DFT results

[optB86b-vdW on r²SCAN geometries] tungsten carbide (WC) (P-6m2, no. 187), interstitial zinc atom (remark: not checked against measurements): solution energy (against bulk Zn) = 7.40 eV
[RPBE//rev-vdW-DF2] decomposition of N2H4* to NH2NH* + H* over Ir(111) in the presence of coadsorbed cyclopentadienyl (Cp) at 1.9 nm⁻², surface cell area 1.61 nm² (remark: the layer has a lower arrangement that the search missed; the clean surface's cell may differ in width): energy of the transition state less that on the clean surface, both relative to the gas = 0.56 eV
[DD-PBE0 on HSE06 geometries] α-Al2O3 (R-3c), Ta on Al's site, charge 0, spin 1, about C3 symmetry, nucleus: Al with 6 O at 1.84 to 1.98 Å, 3.57 Å from the atom with the most spin, mean of 3 alike (remark: the isotropic part lacks core polarization): isotropic ²⁷Al hyperfine coupling a = 9.66 MHz, axial ²⁷Al hyperfine coupling b (A∥ = a + 2b) = 0.73 MHz
[r²SCAN+rVV10] amorphous LaAlO3, reaction La-O + CH3OH → La-OCH3 + H-O of one molecule with one La-O bond, at one 2.64 Å bond picked as typical, with the attacked La bonded to 7 O, and the leaving O to 2 Al and 1 La at angles of 92° and 113° to the bond (remark: barely checked against measurements; a learned potential made the glass; other bonds change too; probably about 0.2 eV too low, to judge by coupled cluster on molecules; the search is unsure in glasses with a metal; the attacked bond doesn't fully break): transition-state energy (relative to the free gas and the empty glass) = 2.14 eV, activation barrier (from the molecule's lowest state beside the bond) = 0.45 eV
[LAK on r²SCAN geometries] a-In-Ga-O (cation ratio In:Ga = 1:5), O atom (bonded to 1 In and 2 Ga; 2.97 Å from the defect) at an O vacancy holding one H (charge -1; as H on metal; the missing O was bonded to 3 Ga; nearest metals Ga at 1.4 Å, Ga at 1.9 Å, Ga at 2.0 Å, Ga at 3.2 Å and Ga at 3.5 Å) (remark: such values missed their lab check; a learned potential made the glass; metals trap two of the electrons, and in HSE06 such forms are almost never as stable as charge +1): quadrupole coupling C_Q of ¹⁷O = 4.81 MHz
[r²SCAN+rVV10] single Mn adatom on monolayer MoTe2: distance to the nearest Te atom (at its lowest site) = 2.77 Å, height above the clean surface's outermost atom (at its lowest site) = 1.79 Å, Bader charge (at its lowest site) = 0.61 e, magnitude of its Hirshfeld spin moment (at its lowest site) = 5.28 μB
[optB88-vdW//rev-vdW-DF2] Rh(acac)3* -> Rh(acac)2* + acac* on Rh(111), acac precoverage 1.3 per nm², 1.57 nm² cell, acac: acetylacetonate (remark: the same calculation in rev-vdW-DF2 missed its lab check on clean surfaces' barriers; DFT didn't follow the whole path; the clean surface's value is doubtful; further bonds break past the saddle): energy of the transition state less that on the clean surface, both relative to the gas = 1.55 eV
[HSE06//r²SCAN+rVV10] H-covered 4H-SiC(000-1) face (H:C = 1:1 in the top layer) after 9.2 H per nm² are replaced by F, removal of one surface atom as CF4(g), 0.98 nm² surface cell (remark: not checked against measurements; a rebuilt layer, which a real surface needn't reach; an upper bound; on the hexagonally stacked one of this polytype's two terraces; this coverage is unstable against its neighbours, or a lower structure was missed): removal energy (at the easiest site found, with any ligands taken from the surface) = 13.55 eV
[ωB97M-V//ωB97X-D3(BJ)] gas-phase abstraction from RhH(PF3)4 by atomic hydrogen to form Rh(PF3)4 and H2: Eckart tunneling factor at the highest transition state (100 °C) = 1.1, Eckart tunneling factor at the highest transition state (200 °C) = 1.1, Eckart tunneling factor at the highest transition state (300 °C) = 1, Eckart tunneling factor at the highest transition state (400 °C) = 1
[DFT-HSE06] B_C defect near the polar-face SiO2/4H-SiC interface, 1.3 Å into the 4H-SiC from interface 1, the Si face, (0001), of 4H-SiC against SiO2, at a site bonded to 4 Si, Fermi level at the VBM of 4H-SiC, against α-rhombohedral B and graphite (remark: one site in one model; not checked against measurements): formation energy (charge 0) = 2.48 eV, formation energy (charge -1) = 3.15 eV
[LAK on r²SCAN geometries] am-Ga2O3, O atom (bonded to 3 Ga; 2.72 Å from the defect) at interstitial H (charge -1; as a hydroxyl; nearest metals Ga at 2.4 Å, Ga at 2.4 Å, Ga at 2.6 Å, Ga at 2.6 Å and Ga at 2.6 Å) (remark: such values missed their lab check; a learned potential made the glass; metals trap two of the electrons; includes a lasting rearrangement of the glass): quadrupole coupling C_Q of ¹⁷O = 5.03 MHz
[ωB97M-V/SMD//B3LYP-D4] aqueous oxidation of the Si-H bond of Si-H on the dimer of a nine-atom cage cut from Si(100) and capped with H (a cluster model of silicon) by H2O2 with NH3, microsolvated by 3 additional waters, 1 M etchant with its components preassociated, oxidation via a stepwise route (remark: this method missed its lab check; probably too high, as this functional overestimates saddles with a long O-O bond): Gibbs energy of the second transition state relative to the separated reactants (H-O forms, Si-H breaks and O-O breaks, 25 °C) = 117.3 kJ/mol